{"formula": "α-cristobalite SiO2(101) surface with a single-silanol density of 4.9 nm⁻²", "case": "reaction O-Mn(EtCp)* + H2O → O-Mn(OH)* + EtCpH (co-reactant's ligand exchange; following O-H* + Mn(EtCp)2 → O-Mn(EtCp)* + EtCpH; the grafted Mn is bonded to one O and one OH of the surface), 1.63 nm² slab cell", "xc": "transition-state theory on ωB97M-V//r2SCAN+rVV10", "remark": "r2SCAN+rVV10 missed its lab check on barriers; the products lie above the transition state", "log10 k (s⁻¹) for barrier crossing from the adsorbed state, 300 °C": 5.1, "log10 k (s⁻¹) for barrier crossing from the adsorbed state, 400 °C": 6.2}
{"formula": "Hf at the Σ3 (112)[1-10] symmetric tilt grain boundary in fcc Rh", "case": "substituting for Rh 3.6 Å from the boundary plane, one solute atom per 0.71 nm²", "xc": "DFT-r2SCAN", "remark": "this method missed its lab check", "impurity segregation energy with respect to the substitutional position in bulk Rh (negative = attractive) [eV]": 0.05}
{"formula": "gas-phase dissociative electron attachment e⁻ + SbCl2(OSiMe3) → SbCl(OSiMe3) + Cl⁻", "xc": "CCSD(T)//ωB97X-D3(BJ)", "remark": "not checked against measurements", "E_th (thermochemical, 0 K) [eV]": 0.01}
{"formula": "O vacancy decorated with 2 F atoms near the amorphous La2O3/amorphous HfO2 interface", "case": "0.5 Å into the a-HfO2 from interface 1", "xc": "DFT-r2SCAN", "remark": "one site in one model; includes a wider rearrangement of the stack; not checked against measurements", "energy released on binding 2 free F atoms at constant charge 0 [eV]": 13.80, "total binding energy with respect to 2 isolated F atoms (positive = stable), Fermi level at the a-La2O3 conduction band edge [eV]": 13.57}
{"formula": "acetic acid adsorbed on β-Si3N4(10-10) with 4.5 NH2 and 4.5 NH per nm²", "case": "0.76 intact molecules per nm²", "xc": "r2SCAN+rVV10", "O-H(ads)···N hydrogen bond length (shortest, H···N) [angstrom]": 1.51, "largest adsorption-induced change in O-H bond length [angstrom]": 0.109, "largest adsorption-induced change in C-O bond length [angstrom]": -0.041, "largest adsorption-induced change in C-H bond length [angstrom]": -0.004}
{"formula": "monoclinic ZrO2", "case": "Ti(Zr)–O(i) complex, charge +1, spin 1/2, about C1 symmetry, nucleus: O with 3 Zr at 2.06 to 2.14 Å and 1 O at 2.27 Å, 2.27 Å from the atom with the most spin", "xc": "r2SCAN on HSE06 geometries", "remark": "in a test radical the isotropic part was over 25% off the all-electron value", "¹⁷O A_iso [MHz]": -28.5, "¹⁷O dipolar hyperfine coupling T (A∥ = a_iso + 2T) [MHz]": -24.3}
{"formula": "diffusion of the Mo self-interstitial along the coincidence interface of tetragonal MoSi2(110) with Ru(0001)", "case": "matched at 7:19 surface cells, rotated by 4.2°, Ru strained by 1.6% and 1.3%", "xc": "DFT-PBEsol", "remark": "the same calculation in r2SCAN missed its lab check; an idealized interface; metastable, as the host can rebuild around the defect; the defect's lowest form includes an antisite, and might come apart; a path might leave an antisite behind", "migration barrier E_m, [-111] direction [eV]": 2.32, "migration barrier in the plane, perpendicular to [-111] [eV]": 2.32, "minimum migration barrier over directions, relative to the bulk value [eV]": 1.08, "migration barrier in the easiest direction minus the bulk's, plus the segregation energy [eV]": -2.43}
{"formula": "Si", "case": "Pt(Si)–Sb(Si) complex, net magnetization 0 μB (q = +1), 1 μB (q = 0)", "xc": "DFT-r2SCAN", "remark": "such values missed their lab check", "Franck–Condon shift d_FC in charge state +1, from the geometry of charge state 0 [eV]": 0.11, "HR factor, q = +1, starting at the q = 0 geometry": 6.8, "effective vibrational quantum ħΩ at charge +1 along the generalized coordinate Q between charge states +1 and 0 [meV]": 16, "Franck–Condon shift d_FC in charge state 0, from the geometry of charge state +1 [eV]": 0.09, "HR factor, q = 0, starting at the q = +1 geometry": 5.7, "effective vibrational quantum ħΩ at charge 0 along the generalized coordinate Q between charge states +1 and 0 [meV]": 16}
{"formula": "4H-SiC", "sg": "P63mc", "case": "point defect S(Si), 4H polytype, charge -1, Cs symmetry, atom: the defect's S, with 3 C as neighbours", "xc": "DFT-r2SCAN", "Einstein frequency along the stiffest axis (all other atoms fixed) [cm⁻¹]": 368, "single-atom vibrational frequency along the axis of intermediate stiffness with all other atoms frozen [cm⁻¹]": 351, "lowest principal Einstein frequency of the atom with the rest of the lattice held fixed [cm⁻¹]": 315, "Einstein frequency along the stiffest axis (all other atoms fixed, 96-site supercell, single k-point) [cm⁻¹]": 347}
{"formula": "MgO", "case": "point defect C(O), N↑ − N↓ equivalent to 1 μB at q = +3 and 2 μB at q = +2, higher-lying local minimum at q = +3", "xc": "DFT-r2SCAN", "remark": "it has rearranged away from the named sites; one charge is never the lowest (negative U); from an extrapolated curve; such values missed their lab check", "Franck–Condon shift d_FC in charge state +3, from the geometry of charge state +2 [eV]": 1.58}
{"formula": "Ge atom dissolved interstitially in amorphous Si4O5N2", "case": "charge state q = +1, electron chemical potential at midgap, average over the cells' most stable sites", "xc": "DD-PBE0 on r2SCAN geometries", "remark": "not checked against measurements; a learned potential made the glass; charge or spin leaves the guest in some cells", "insertion energy relative to an isolated Ge atom [eV]": -1.86}
{"formula": "a-Ga2O3", "case": "Ga atom (bonded to 5 O; 3.77 Å from the defect) at interstitial H (charge -1; as a hydroxyl; nearest metals Ga at 2.4 Å, Ga at 2.6 Å, Ga at 3.0 Å, Ga at 3.4 Å and Ga at 3.4 Å)", "xc": "DFT-r2SCAN", "remark": "not checked against measurements; a learned potential made the glass; metals trap two of the electrons; includes a lasting rearrangement of the glass; without the cell's charged background, about 0.2 eV higher per unit of positive charge; with the core hole its sign may differ", "initial-state Ga 1s core-level binding energy shift relative to the Ga average in the defect-free film [eV]": 0.15, "initial-state Ga 1s core-level binding energy shift relative to the same atom in the defect-free structure [eV]": 0.05}